## Tc–Ag pair (neutral atoms, isolated), lowest electronic state found, spin-unrestricted
scalar-relativistic r2SCAN results
N$_{α}$ − N$_{β}$ at R = 0.35 Å: 4
N$_{α}$ − N$_{β}$ at R = 0.4 Å: 2
N$_{α}$ − N$_{β}$ at R = 0.45 Å: 4
N$_{α}$ − N$_{β}$ at R = 0.5 Å: 6
N$_{α}$ − N$_{β}$ at R = 0.6 Å: 2
N$_{α}$ − N$_{β}$ at R = 0.7 Å: 2

## α-cristobalite SiO$_{2}$(101) slab with single (Q3) silanols at a coverage of 4.9 nm⁻², C atom (bonded to 3 H and Al; one of 2 alike) of intact adsorbed AlHMe2, coverage 0.61 per nm²
r2SCAN ΔSCF on r2SCAN+rVV10 geometries results
remark: its lab check passed, but had no case like this
C 1s core-electron binding energy (CEBE) from the adsorbate-free substrate's vacuum level on a scale anchored to one measured line: 288.63 eV

## an adlayer of atomic N on Si-terminated MnP-type RhSi(011) (axes b < a < c), 1.58 nm² cell
optB88-vdW//rev-vdW-DF2 results
remark: not checked against measurements; the surface itself rearranges; at best metastable in rev-vdW-DF2; lies above a mixture of thinner and denser layers in rev-vdW-DF2
average formation energy per adsorbate at a coverage of 7.6 nm⁻², relative to gas-phase N$_{2}$: 0.47 eV

## reaction of IrH(CO)$_{4}$(g) with 2 O$_{2}$(g) to give Ir(s), 4 CO$_{2}$(g) and 1/2 H$_{2}$(g)
CCSD(T) with measured sublimation enthalpies results
reaction enthalpy ΔH at T = 298 K: -9.98 eV

## mono-H-terminated Si(100)-(2×1) (one H bonded to each dimer atom), etch step (*Si)2(*SiH)SiH + H2O(g) + H2O(g) → (*Si)2(*SiH)Si(OH) + H2(g) + H2O(g) (H2O replacing H, with a second H2O as the proton's relay), 1.18 nm² cell
RPBE//r2SCAN+rVV10 results
remark: not checked against measurements
E$_{coads}$ of both molecules before reaction (negative if bound): 0.13 eV
reaction energy from the separated reactants to the separated products: -0.39 eV
reaction energy from the separated reactants to the adsorbed products, before desorption: -0.33 eV
desorption energy (E$_{des}$) of both product molecules: -0.06 eV

## the third intermediate in the aqueous cleavage of the Si-O bond of Si(NH2)3-OSiH3 (a cluster model of silicon oxynitride) by water, 3 further explicit waters, in pure water, associative path; at this point: adduct
ωB97M-V/SMD//B3LYP-D4 results
Wiberg bond order (WBO) of the silicon–oxygen bond to the leaving group: 0.64
IAO partial charge of the central Si: 1.78 e
IAO-derived partial atomic charge on the O being displaced: -1.03 e

## amorphous indium zinc oxide with an atomic In:Zn ratio of 1:5, O atom (bonded to 2 In and 2 Zn at 1.98 to 2.24 Å), defect-free, quenched sample 1
r2SCAN with semicore states results
remark: such values missed their lab check; a learned potential made the glass
C_Q (e²qQ/h) of ¹⁷O: -3.31 MHz

## wurtzite Ga0.75Sc0.25N with La on 2.08% of the cation sites, stress-free, one quasi-random Ga35Sc12LaN48 cell, uniform polarization reversal through the layered hexagonal structure
r2SCAN+rVV10 results
volume per cation at the transition state: 23.46 Å^3
c/a ratio in the transition-state geometry: 1.336
theoretical electronic band gap (at the transition state): 1.9 eV

## Al solute at the (10$\bar{1}$1)[1$\bar{2}$10] STGB in hcp Ru, 1.52 solute atoms per nm²
RPBE results
remark: the same calculation in r2SCAN missed its lab check
impurity segregation energy at its preferred segregation site, relative to its preferred site in bulk ruthenium (negative if bound): -0.46 eV

## R3m-structured InGaZnO$_{4}$ with 7.7×10²⁰ Sn atoms per cubic centimeter in place of 6.25% of its In atoms, crystal with Ga and Zn in separate layers, periodic array of neutral dopants, at the undoped r2SCAN lattice, no spin-orbit coupling
r²SCAN results
remark: not checked against measurements
Fermi energy measured from the bottom of the conduction band: 0.993 eV

## Si-H scission by H2O (aq., Si(GeH$_{3}$)(SiH$_{3}$)(OH)-H cluster for SiGe), 3 further explicit waters, in pure water, an alternative to the lowest path found, associative path
ωB97M-V/C-PCM//B3LYP-D4 results
remark: this method missed its lab check; a structure keeps a stray imaginary mode
Gibbs free energy of activation ΔG‡ at 25 °C for the greatest climb from the reactants or any previously reached minimum: 114.4 kJ mol⁻¹

## AlN(10$\bar{1}$0) passivated with one NH$_{2}$ group on every outermost Al and one H atom on every outermost N, band of the umbrella of CH3 bonded to Si (3 modes per cell) at the reacting site after the step N-H* + SiMe3(NMe2) → N-SiMe3* + HNMe2, 0.9 nm² cell
r2SCAN+rVV10 results
remark: not checked against measurements; the product may have lower forms
IR intensity per cell from the dynamic dipole normal to the surface: 18 km/mol

## OH⁻ attack on SiH$_{2}$F-H in water leading to Si–H cleavage, 3 further explicit waters, etchant at 1 mol/L, associative path
ωB97M-V/C-PCM//B3LYP-D4 results
remark: this method missed its lab check
Gibbs energy change ΔG for forming the prereaction complex from the separated reactants at 25 °C: 38.0 kJ mol⁻¹
free energy of the adduct intermediate relative to the isolated reactants at 25 °C: -29.2 kJ mol⁻¹
free-energy change at 25 °C on going from the separated reactants to the second transition state (in which Si–H breaks and 2 H transfers occur): 28.6 kJ mol⁻¹
G$_{rel}$ of the product complex (25 °C, reference: infinitely separated reactants): -109.2 kJ mol⁻¹

## baddeleyite-type hafnium(IV) oxide, vacancy on the oxygen sublattice neighboring tin at the hafnium position, on the O site with 3 Hf neighbours at a mean 2.08 Å, net spin 1 μB at charge -1 and 0 μB at charge -2
HSE06 results
remark: such values missed their lab check
relaxation energy in charge state -1, from the equilibrium geometry of charge state -2: 0.77 eV
Huang–Rhys factor in charge state -1, starting from the geometry of charge state -2: 19
effective harmonic phonon energy of the q = -1 potential energy curve in the -1/-2 configuration coordinate diagram: 30 meV
relaxation energy in charge state -2, from the equilibrium geometry of charge state -1: 0.71 eV
Huang–Rhys factor in charge state -2, starting from the geometry of charge state -1: 18
effective harmonic phonon energy of the q = -2 potential energy curve in the -1/-2 configuration coordinate diagram: 28 meV

## aqueous cleavage of the Si-N bond of Si(OPO(OH)2)(OH)2-NHSiH3 (a cluster model of nitride in phosphoric acid) by HF, 3 further explicit waters, etchant at 1 mol/L, associative path
r2SCAN-D4/SMD//B3LYP-D4 results
remark: this method missed its lab check; the change with temperature is unreliable; ωB97M-V's Si-N barriers are far below those from measured etch rates
log10 of the per-bond transition state theory rate in s⁻¹ at 80 °C in 1 M etchant: 8.3

## gas-phase dissociation allyl → C2H3 + CH2, parent molecule: allyl radical
CCSD(T)//ωB97X-D3(BJ) results
remark: not checked against measurements
ΔE$_{diss}$(0 K): 5.25 eV

## wurtzite GaN with Sc on 41.7% of the cation sites, stress-free, one quasi-random Ga28Sc20N48 cell, lowest unconstrained path found for polarization reversal in 48 formula units
PBEsol results
remark: not checked against measurements
ΔE$_{sw}$ (switching barrier): 69.7 meV per formula unit

## zincite (zinc monoxide), vacancy on the zinc sublattice neighboring copper at the zinc position, charge +1, spin 2, about C1 symmetry, nucleus: O with 1 Cu at 1.94 Å and 3 Zn at 1.94 to 2.01 Å, 1.94 Å from the atom with the most spin
HSE06 results
remark: the ground state is unsure; sensitive to the k-mesh
¹⁷O HFC principal value A$_{ii}$ (lowest in magnitude): 0.73 MHz
intermediate-magnitude principal value of the ¹⁷O hyperfine tensor: -3.35 MHz
¹⁷O principal hyperfine coupling constant (largest in magnitude): -5.61 MHz
core contribution to the ¹⁷O Fermi contact term: 2.84 MHz

## amorphous indium gallium oxide with an atomic In:Ga ratio of 2:1, O atom (bonded to 4 In; 2.86 Å from the defect) at interstitial H (charge -1; as a hydroxyl; nearest metals In at 2.5 Å, Ga at 2.5 Å, In at 2.6 Å, In at 2.6 Å and In at 2.9 Å)
HSE06 on r2SCAN geometries results
remark: such values missed their lab check; a learned potential made the glass; it may ionize in a larger cell; metals trap two of the electrons, and in HSE06 such forms are almost never as stable as charge +1; includes a lasting rearrangement of the glass
C_Q (e²qQ/h) of ¹⁷O: -2.97 MHz

## free-standing (011) slab of monoclinic (P21/c) ZrO$_{2}$ with 8 cation layers, at +1.5% biaxial strain, bare
r2SCAN+rVV10 results
remark: the same calculation in HSE06 missed its lab check; the k-mesh can miss a band edge
bulk-referenced ionization potential (average of the two surfaces): 6.17 eV

## gas-phase reaction ZnMe(CF3) → ZnMe + CF3
a collision-limit estimate on ωB97M-V//PBE0-D3(BJ) results
remark: not checked against measurements
log10(k∞,max/s⁻¹) at 200 °C: -16.9
log10(k∞,max/s⁻¹) at 300 °C: -10.8
log10(k∞,max/s⁻¹) at 400 °C: -6.5

## Ru(EtCp)2 adsorbed on bare InP(110), coverage 0.68 per nm², intact
RPBE-D3//r2SCAN+rVV10 results
remark: the same calculation in r2SCAN+rVV10 missed its lab check
adsorption energy, negative when adsorption is favourable: -0.73 eV

## Ru–La pair (neutral atoms, isolated), lowest electronic state found, spin-unrestricted
scalar-relativistic ωB97M-V results
remark: unlike r2SCAN's
N$_{α}$ − N$_{β}$ at R = 0.7 Å: 3

## WC in P-6m2, free-standing 4.97 nm thick (0001) film, 35 atomic layers, both faces W-terminated
r²SCAN results
remark: this method missed its lab check on elements' work functions
WF: 5.13 eV